Calculated properties

| crystal | space group | case | method | remark | result |
|---|---|---|---|---|---|
| ordered Ga$_{0.25}$Al$_{0.75}$P | P-43m, #215 | Ag$_\text{Al}$ center, chemically ordered alloy | DFT-r2SCAN | - | d$_{NN}$(Ag–P) at q = +1 2.48 Å; magnitude of the Ag displacement from its lattice site for defect charge +1 0.01 Å; d$_{NN}$(Ag–P) at q = -1 2.46 Å; magnitude of the Ag displacement from its lattice site for defect charge -1 0.01 Å; d$_{NN}$(Ag–P) at q = -2 2.45 Å; magnitude of the Ag displacement from its lattice site for defect charge -2 0.01 Å |
| B1-phase AlN with Be occupying 12.5% and Hf occupying 12.5% of cation sites | - | 0 GPa, Al$_{36}$Be$_{6}$Hf$_{6}$N$_{48}$ quasirandom supercell, single configuration | HSE06 on r2SCAN+rVV10 geometries | the same calculation in r2SCAN+rVV10 missed its lab check | energy relative to the wurtzite phase 227.5 meV per formula unit |
| B1-phase AlN with Be occupying 25% and Si occupying 25% of cation sites | - | 0 GPa, Al$_{24}$Be$_{12}$Si$_{12}$N$_{48}$ quasirandom supercell, single configuration | DFT-r2SCAN | not checked against measurements | lattice parameter a 3.971 Å |
| single-layer GeS with the SnS-type structure | - | at -2% strain along the armchair axis with the other axis held, in a form that is relaxed from a start with the two planes slid opposite ways, and the metals close together between the chalcogens, on the polar form's lattice | DFT-r2SCAN | not checked against measurements | total energy with respect to the polar structure 62.56 meV per 4-atom cell |